{"compound": "UV2O6", "space_group": "P-31m", "method": "r2SCAN+U", "magnetization [T]": 0.45}
{"compound": "Fe2CoPt4Cu", "space_group": "P4mm", "method": "r²SCAN", "magnetization [T]": 1.04, "electron spin polarisation at ε_F [%]": -53}
{"compound": "Fe3Pt5", "space_group": "Ibam", "method": "r²SCAN", "magnetization [T]": 1.19, "electron spin polarisation at ε_F [%]": -46}
{"compound": "PbVWO6", "space_group": "C2", "method": "r2SCAN+U", "magnetization [T]": 0.095}
{"compound": "MgCr2HfS6", "space_group": "R3", "method": "r²SCAN", "magnetization [T]": 0.37}
{"compound": "Y5AuSb2", "space_group": "Pnma", "method": "r2SCAN+rVV10", "magnetization [T]": 0.065, "electron spin polarisation at ε_F [%]": 1}
{"compound": "FrRb(O2)2", "space_group": "C2/m", "method": "r²SCAN", "magnetization [T]": 0.17}
{"compound": "YTiAl4", "space_group": "F-43m", "method": "r²SCAN", "magnetization [T]": 0.11, "electron spin polarisation at ε_F [%]": -83}
{"compound": "PuNH", "space_group": "F-43m", "method": "r²SCAN", "magnetization [T]": 1.23}
{"compound": "RbBaPuCl6", "space_group": "P-31c", "method": "r2SCAN+rVV10", "magnetization [T]": 0.18}
{"compound": "Li2PaMoO6", "space_group": "P-1", "method": "r²SCAN", "magnetization [T]": 0.10}
{"compound": "Ni12Cu3Zn", "space_group": "P4/mmm", "method": "r²SCAN", "magnetization [T]": 0.44, "electron spin polarisation at ε_F [%]": -56}